Calculated properties

- F at an interstitial site in amorphous In-Ga-Zn oxide (In:Ga:Zn = 5:1:6 at. ratio), site in which it sits as a fluoride ion with charge -1, bond lengths to Ga, In, Zn of 2.02, 2.33, 2.45 Å from F, Fermi level at E_CBM, μ_F = ½E_tot(F2): DD-PBE0 (remark: a learned potential made the glass; not checked against measurements; one site in one model; includes a lasting rearrangement of the glass) formation energy at charge -1 -3.45 eV
- interstitial O atom in the vicinity of the a-HfO2/a-InGa3Zn2O8 interface, 5.9 Å into the amorphous InGa3Zn2O8 from interface 1, bonded to 1 Ga + 1 O + 1 Zn at charge 0, bonded to 3 Ga at charge -2, Fermi level at the VBM of amorphous InGa3Zn2O8, against O2 molecules: HSE (remark: one site in one model; the defect moves or rebonds away from this site; its depth differs with its charge; not checked against measurements) formation energy of the defect with charge q = -1 3.63 eV
- adsorbed SiH3SiH2 on Me-amd-precovered (2.4 nm⁻²) Ru(10-15), 1.69 nm² cell, Me-amd: N,N'-dimethylacetamidinate: optB88-vdW//rev-vdW-DF2 (remark: the same calculation in rev-vdW-DF2 missed its lab check on clean surfaces; an adsorbate has partly split; an adsorbed state may be short-lived) energy of formation from SiH4(g) and H2(g) -3.40 eV
- SiH3SiHSiH3 on Ni/Si-terminated NiSi(111) with preadsorbed acac (1.9 nm⁻²), 1.54 nm² cell, acac: acetylacetonate: optB88-vdW//rev-vdW-DF2 (remark: the same calculation in rev-vdW-DF2 missed its lab check on clean surfaces) energy of formation from SiH4(g) and H2(g) -0.95 eV
- Al(Me-amd)(C2H5) adsorbate on Al-terminated Ni2Al3(10-11), Me-amd: N,N'-dimethylacetamidinate: r2SCAN+rVV10//rev-vdW-DF2 (remark: the same calculation in rev-vdW-DF2 missed its lab check) energy of formation from Al(s), CH4(g), NH3(g) and H2(g) 3.18 eV
- O_i at the a-SiO2/a-InGaZnO4 interface (model no. 2), 6.3 Å into the amorphous InGaZnO4 from interface 2, bonded to 1 Ga + 1 In + 1 Zn at charge +2, bonded to 1 Ga + 1 In + 1 Zn at charge -2, Fermi level at the VBM of amorphous InGaZnO4, against O2 molecules: r²SCAN (remark: one site in one model; not checked against measurements) formation energy of the defect with charge q = +2 0.93 eV, formation energy of the defect with charge q = +1 0.76 eV
- SiBr2CH3 on the Mo/Si-terminated (110) surface of tetragonal MoSi2: rev-vdW-DF2 (remark: this method missed its lab check) formation energy referenced to gas-phase CH4, SiH4, HBr and H2 -3.39 eV
- H adatom on Mo(110) already carrying 10.7 CO species/nm², in-plane cell area 1.12 nm²: RPBE//rev-vdW-DF2 (remark: the same calculation in rev-vdW-DF2 missed its lab check on clean surfaces) formation energy relative to H2(g) -0.29 eV, change in adsorption energy relative to the clean surface (positive = weaker binding) 0.29 eV
- interstitial molecular O2 in amorphous indium zinc oxide (In:Zn = 1:1), at a site beside a void where it rests at charge 0 as a triplet O2 molecule, with O bonded to Zn at 2.30 Å, In at 2.46 Å, and O bonded to Zn at 2.47 Å, Fermi level at the conduction band minimum, against O2 gas: HSE06 (relaxed in HSE06) (remark: a learned potential made the glass; not checked against measurements, and a related check on crystals missed; without dispersion; one site in one model; includes a lasting rearrangement of the glass) formation energy at charge -2 0.45 eV
- H at an interstitial site in amorphous In-Al-Zn oxide (In:Al:Zn = 3:1:2 at. ratio), mean over sites, E_F = E_CBM, vs. ½H2: HSE (remark: a learned potential made the glass; not checked against measurements) formation energy at charge +1 -0.73 eV, defect formation energy for q = -1, with only the hydride counted at q = -1 1.10 eV
- N(CH3)2 adsorbed on Ru/Si-terminated CsCl-type RuSi(110) precovered with 14.4 Si per nm², 0.97 nm² cell: r2SCAN+rVV10//rev-vdW-DF2 (remark: the same calculation in rev-vdW-DF2 missed its lab check on clean surfaces; the surface itself rearranges) formation energy relative to CH4(g), NH3(g) and H2(g) 1.28 eV, change in adsorption energy relative to the clean surface (positive = weaker binding) -0.43 eV
- O at an interstitial site in amorphous In-Ga-Zn oxide (In:Ga:Zn = 1:1:2 at. ratio), at a site where it rests at charge 0 as a peroxide ion, with O bonded to Ga at 1.89 Å, Ga at 1.97 Å, and O bonded to Zn at 2.10 Å, In at 2.14 Å, Fermi level at the conduction band minimum, against ½O2: r²SCAN (remark: a learned potential made the glass; not checked against measurements, and a related check on crystals missed; one site in one model; includes a lasting rearrangement of the glass) formation energy at charge -2 -1.29 eV